Simulation summary

subsurface H interstitial at the Rh(211) stepped surface, 15.5 H/nm² adlayer (11 per cell), weakest-bound atom placed in its most stable position 2.15 to 4.3 Å beneath the surface, all others adsorbed / rev-vdW-DF2 / height of H relative to the top atomic plane of the clean surface: -3.73 Å / minimum H–Rh interatomic distance: 1.92 Å / nearest-neighbor H–H distance between this atom and the rest of the layer: 4.54 Å / Bader charge on H: -0.06 e
H/TiSi(210) (Si–Ti-terminated surface), axes b < c < a, 1.0 H atoms/nm², most stable site / rev-vdW-DF2 / height of H relative to the top atomic plane of the clean surface: 0.44 Å / minimum H–Si interatomic distance: 1.77 Å / minimum H–Ti interatomic distance: 1.94 Å / Bader charge on H: -0.60 e
H absorbed interstitially below the TiN(100) surface, 9.8 H/nm² adlayer (7 per cell), weakest-bound atom placed in its most stable position 2.15 to 4.3 Å beneath the surface, all others adsorbed / rev-vdW-DF2 / height of H relative to the top atomic plane of the clean surface: -3.17 Å / minimum H–Ti interatomic distance: 1.77 Å / minimum H–N interatomic distance: 1.93 Å / nearest-neighbor H–H distance between this atom and the rest of the layer: 4.62 Å / Bader charge on H: -0.31 e
atomic H on the N-terminated ε-TaN(10-11) surface, least strongly bound atom of the H adlayer (9.5 nm⁻², 8 per cell), lowest-energy site, other adatoms remaining on the surface / rev-vdW-DF2 / height of H relative to the top atomic plane of the clean surface: 1.05 Å / minimum H–N interatomic distance: 1.03 Å / nearest-neighbor H–H distance between this atom and the rest of the layer: 2.44 Å / Bader charge on H: 0.41 e
H in place of one Ni atom 4.4 Å below the Ni-terminated δ-Ni2Si(100) surface, axes b < a < c, H sits at the side of the vacancy, whose formation is included / rev-vdW-DF2 / height of H relative to the top atomic plane of the clean surface: -3.34 Å / distance of H from the ideal lattice position: 1.15 Å / minimum H–Ni interatomic distance: 1.62 Å / Bader charge on H: -0.15 e / maximal displacement magnitude among host atoms: 0.13 Å